We ran r2SCAN + Boltzmann transport with a constant mean free path on LiMg₂Tl (space group Fm3̄m, No. 225) (r2SCAN-optimized geometry) (remark: this method missed its lab check; the lattice has imaginary phonons at 295 K in one or more functionals; the bands' parts of the mean Hall coefficient nearly cancel, so unequal scattering could change even its sign) and found that its ordinary low-field Hall coefficient RH at 295 K (negative for electrons) is 1.40 ×10⁻¹⁰ m³/C. We ran HSE06 + Boltzmann transport with a constant mean free path on C14 ScRu₂ (r2SCAN-optimized geometry) (remark: the same calculation in r2SCAN missed its lab check; a component's sign depends on the scattering that is assumed; so anisotropic that a polycrystal's value can lie far from the mean) and found that its ordinary Hall effect (OHE) coefficient in a weak a-axis magnetic field at 295 K (negative for electrons) is 1.86 ×10⁻¹⁰ m³/C, its low-field ordinary RH (295 K, H ∥ c) is -1.76 ×10⁻¹⁰ m³/C and its directional mean of the ordinary Hall coefficient for ωcτ ≪ 1 at 295 K (RH < 0 for electrons) is 0.656 ×10⁻¹⁰ m³/C. We ran r2SCAN + Boltzmann transport with a constant relaxation time on SrCu₂As₂ (space group I4/mmm, No. 139) (r2SCAN-optimized geometry) (remark: this method missed its lab check on Hall coefficients for a constant mean free path) and found that its ordinary Hall effect (OHE) coefficient in a weak a-axis magnetic field at 295 K (negative for electrons) is 7.72 ×10⁻¹⁰ m³/C, its low-field ordinary RH (295 K, H ∥ c) is 1.29 ×10⁻¹⁰ m³/C and its directional mean of the ordinary Hall coefficient for ωcτ ≪ 1 at 295 K (RH < 0 for electrons) is 5.57 ×10⁻¹⁰ m³/C. We ran PBEsol + Boltzmann transport with a constant relaxation time on L12 ScIn₃ (r2SCAN-optimized geometry) (remark: the same calculation in r2SCAN missed its lab check on Hall coefficients for a constant mean free path) and found that its ordinary low-field Hall coefficient RH at 295 K (negative for electrons) is -3.73 ×10⁻¹⁰ m³/C. When SrPt₂As₂ (space group P2₁/c, No. 14) (crystal structure from r²SCAN, cell edges b, c, a in order of increasing length) is calculated with r2SCAN + spin-orbit coupling + Boltzmann transport with a constant relaxation time (remark: the same calculation in r2SCAN missed its lab check on Hall coefficients for a constant mean free path; a component's sign depends on the scattering that is assumed; so anisotropic that a polycrystal's value can lie far from the mean), the directional mean of the ordinary Hall coefficient for ωcτ ≪ 1 at 295 K (RH < 0 for electrons) is 7.29 ×10⁻¹⁰ m³/C. When ZrMoSi (space group Pnma, No. 62) (structure optimized with r2SCAN, axes chosen so that c > a > b) is calculated with r2SCAN + Boltzmann transport with a constant mean free path (remark: this method missed its lab check; a component's sign depends on the scattering that is assumed; the bands' parts of the mean Hall coefficient nearly cancel, so unequal scattering could change even its sign), the ordinary Hall effect (OHE) coefficient in a weak a-axis magnetic field at 295 K (negative for electrons) is 1.25 ×10⁻¹⁰ m³/C, the normal Hall coefficient at 295 K (low field along b, negative for n-type conduction) is -3.65 ×10⁻¹⁰ m³/C, the low-field ordinary RH (295 K, H ∥ c) is -0.658 ×10⁻¹⁰ m³/C and the directional mean of the ordinary Hall coefficient for ωcτ ≪ 1 at 295 K (RH < 0 for electrons) is -1.02 ×10⁻¹⁰ m³/C. We ran LAK + Boltzmann transport with a constant relaxation time on L12 CuAu₃ (r2SCAN-optimized geometry) (remark: the same calculation in r2SCAN missed its lab check on Hall coefficients for a constant mean free path) and found that its ordinary low-field Hall coefficient RH at 295 K (negative for electrons) is -0.645 ×10⁻¹⁰ m³/C. We ran PBEsol + Boltzmann transport with electron-phonon scattering on CrB-type SrGe (space group Cmcm) (axes c < a < b) (remark: the same calculation in r2SCAN missed its lab check on Hall coefficients for a constant mean free path; so anisotropic that a polycrystal's value can lie far from the mean) and found that its ordinary Hall effect (OHE) coefficient in a weak a-axis magnetic field at 295 K (negative for electrons) is -9.36 ×10⁻¹⁰ m³/C, its normal Hall coefficient at 295 K (low field along b, negative for n-type conduction) is 12.0 ×10⁻¹⁰ m³/C, its low-field ordinary RH (295 K, H ∥ c) is -8.53 ×10⁻¹⁰ m³/C, its directional mean of the ordinary Hall coefficient for ωcτ ≪ 1 at 295 K (RH < 0 for electrons) is -1.95 ×10⁻¹⁰ m³/C and its Hall mobility μH limited by electron-phonon scattering (T = 295 K, from orientationally averaged quantities) is 5.5 cm²/(V s). We ran LAK + Boltzmann transport with a constant relaxation time on 1T-titanium ditelluride (r2SCAN-optimized geometry) (remark: the same calculation in r2SCAN missed its lab check on Hall coefficients for a constant mean free path; without dispersion, so weakly bound layers or chains may lie too far apart; the lattice has imaginary phonons at 295 K in one or more functionals; the mean Hall coefficient's sign depends on the scattering that is assumed; so anisotropic that a polycrystal's value can lie far from the mean) and found that its ordinary Hall effect (OHE) coefficient in a weak a-axis magnetic field at 295 K (negative for electrons) is -22.4 ×10⁻¹⁰ m³/C, its low-field ordinary RH (295 K, H ∥ c) is 22.2 ×10⁻¹⁰ m³/C and its directional mean of the ordinary Hall coefficient for ωcτ ≪ 1 at 295 K (RH < 0 for electrons) is -7.51 ×10⁻¹⁰ m³/C. When IrCuAl₂ (space group Cmme, No. 67) (relaxed using the r2SCAN functional, a the shortest axis and b the longest) is calculated with r2SCAN + spin-orbit coupling + Boltzmann transport with a constant mean free path (remark: the same calculation in r2SCAN missed its lab check; a component's sign depends on the scattering that is assumed; so anisotropic that a polycrystal's value can lie far from the mean), the ordinary Hall effect (OHE) coefficient in a weak a-axis magnetic field at 295 K (negative for electrons) is 13.5 ×10⁻¹⁰ m³/C, the normal Hall coefficient at 295 K (low field along b, negative for n-type conduction) is 16.8 ×10⁻¹⁰ m³/C, the low-field ordinary RH (295 K, H ∥ c) is -23.2 ×10⁻¹⁰ m³/C and the directional mean of the ordinary Hall coefficient for ωcτ ≪ 1 at 295 K (RH < 0 for electrons) is 2.40 ×10⁻¹⁰ m³/C. We ran HSE06 + Boltzmann transport with a constant relaxation time on monoclinic tungsten diphosphide (crystal structure from r²SCAN, cell edges b, c, a in order of increasing length) (remark: the same calculation in r2SCAN missed its lab check on Hall coefficients for a constant mean free path; a component's sign depends on the scattering that is assumed; so anisotropic that a polycrystal's value can lie far from the mean) and found that its directional mean of the ordinary Hall coefficient for ωcτ ≪ 1 at 295 K (RH < 0 for electrons) is -8.89 ×10⁻¹⁰ m³/C. We ran PBEsol + Boltzmann transport with a constant relaxation time on niobium monoxide (space group Pm3̄m, No. 221) (r2SCAN-optimized geometry) (remark: the same calculation in r2SCAN missed its lab check on Hall coefficients for a constant mean free path; the mean Hall coefficient's sign depends on the scattering that is assumed) and found that its ordinary low-field Hall coefficient RH at 295 K (negative for electrons) is -0.368 ×10⁻¹⁰ m³/C. When LaMgCu₂ (space group P6₃/mmc, No. 194) (r2SCAN-optimized geometry) is calculated with r2SCAN + Boltzmann transport with a constant mean free path (remark: this method missed its lab check; so anisotropic that a polycrystal's value can lie far from the mean), the ordinary Hall effect (OHE) coefficient in a weak a-axis magnetic field at 295 K (negative for electrons) is 2.33 ×10⁻¹⁰ m³/C, the low-field ordinary RH (295 K, H ∥ c) is 0.474 ×10⁻¹⁰ m³/C and the directional mean of the ordinary Hall coefficient for ωcτ ≪ 1 at 295 K (RH < 0 for electrons) is 1.71 ×10⁻¹⁰ m³/C. When BaIr2In9 (space group P6/mmm) (r2SCAN structure) is calculated with LAK + Boltzmann transport with a constant relaxation time (remark: the same calculation in r2SCAN missed its lab check on Hall coefficients for a constant mean free path), the ordinary Hall effect (OHE) coefficient in a weak a-axis magnetic field at 295 K (negative for electrons) is 15.8 ×10⁻¹⁰ m³/C, the low-field ordinary RH (295 K, H ∥ c) is 22.2 ×10⁻¹⁰ m³/C and the directional mean of the ordinary Hall coefficient for ωcτ ≪ 1 at 295 K (RH < 0 for electrons) is 17.9 ×10⁻¹⁰ m³/C. When LaMg₂Ni (space group Cmcm, No. 63) (relaxed using the r2SCAN functional, a the shortest axis and b the longest) is calculated with LAK + Boltzmann transport with a constant relaxation time (remark: the same calculation in r2SCAN missed its lab check on Hall coefficients for a constant mean free path; a component's sign depends on the scattering that is assumed; so anisotropic that a polycrystal's value can lie far from the mean), the ordinary Hall effect (OHE) coefficient in a weak a-axis magnetic field at 295 K (negative for electrons) is 7.79 ×10⁻¹⁰ m³/C, the normal Hall coefficient at 295 K (low field along b, negative for n-type conduction) is -0.232 ×10⁻¹⁰ m³/C, the low-field ordinary RH (295 K, H ∥ c) is -5.66 ×10⁻¹⁰ m³/C and the directional mean of the ordinary Hall coefficient for ωcτ ≪ 1 at 295 K (RH < 0 for electrons) is 0.633 ×10⁻¹⁰ m³/C. When LiPt₃B (space group P6̄2m, No. 189) (r2SCAN-optimized geometry) is calculated with r2SCAN + spin-orbit coupling + Boltzmann transport with a constant relaxation time (remark: the same calculation in r2SCAN missed its lab check on Hall coefficients for a constant mean free path; so anisotropic that a polycrystal's value can lie far from the mean), the ordinary Hall effect (OHE) coefficient in a weak a-axis magnetic field at 295 K (negative for electrons) is 1.52 ×10⁻¹⁰ m³/C, the low-field ordinary RH (295 K, H ∥ c) is -3.59 ×10⁻¹⁰ m³/C and the directional mean of the ordinary Hall coefficient for ωcτ ≪ 1 at 295 K (RH < 0 for electrons) is -0.182 ×10⁻¹⁰ m³/C.